| compound | symmetry | case | functional | remark | WF [eV] |
|---|---|---|---|---|---|
| Mg3Zn2(100) surface | Immm | 8.8 Å thick film | LDA | - | 4.2 |
| MnFe2CoNi2(110) surface | P4mm | 6.9 Å thick film | r2SCAN | - | 4.5 |
| UTcC2(001) surface | Pnma | 11.0 Å thick film | MS-PBEl | - | 4.5 |
| zircon-type EuCrO4(110) surface | - | 5.2 Å thick film | r2SCAN | - | 4.7 |
| ThCr2Si2-type NdCo2P2(101) surface | - | 7.1 Å thick film | BEEF-vdW | - | 4.6 |
| LaCu2P2(100) surface | I4/mmm | 7.7 Å thick film | r2SCAN+SOC | - | 4.1 |
| pilsenite (Bi4Te3) | - | (11-20) facet, 11.2 Å thick film | r2SCAN | - | 4.3 |
| ZnSn2Bi(11-20) surface | R3m | 6.5 Å thick film | PBEsol | doubtful | 4.2 |
| TaNiSi(11-20) surface | R-3m | 3.9 Å thick film | r2SCAN | - | 4.4 |
| NiYb | - | (010) slab, about 10 Å thick, with copper in place of the outermost nickel | HISS | doubtful: this k-mesh is coarse for a metal | 3.1 |
| ScSe | P63/mmc | (11-20) surface, 7.5 Å film | vdW-DF-cx | - | 3.4 |
| Y4PtIn3 | - | (110) slab, ~10 Å thick, indexed on the ordered crystal's axes, outermost Y replaced by La | HSE06 | doubtful: this k-mesh is coarse for a metal | 2.8 |
| Ba3Au2Ge4 | - | (001) slab, thickness ≈ 9 Å, indices referred to the ordered cell | HSE03 | - | 3.3 |
| Hf2VSnSe8 | P2/m | sheet, 1 layer | r2SCAN+D3(BJ) | not the ground state | 5.9 |
| TiRuIrAl(110) surface | F-43m | 10.7 Å thick film | LDA | - | 4.8 |
| B5As3Sb2 | C2 | (100) surface, 3.9 Å film | r2SCAN | doubtful | 4.8 |
| IrPt2B2 | C2/m | (100) surface, 12.1 Å film | optB86b-vdW | - | 5.4 |
| ScRu4Sn6(001) surface | I-42m | 14.6 Å thick film | HSE06 | - | 4.7 |
| NbRuP(010) surface | Pnma | 5.6 Å thick film | WC | - | 4.2 |
| CeRhPb(10-10) surface | P-62m | 13.1 Å thick film | PBEsol | - | 3.1 |
| CrGe2(001) surface | Pnma | 12.3 Å thick film | r2SCAN | doubtful: this method may have relaxed the cell to another structure than the given one | 4.0 |
| Ti6C2N | P42/mnm | (100) surface, 9.9 Å film | LDA | - | 2.7 |
| CaZn(11-20) surface | R-3m | 10.9 Å thick film | TM | - | 3.3 |
| YHfSb(100) surface | P4/nmm | 8.5 Å thick film | HSE06 | - | 3.7 |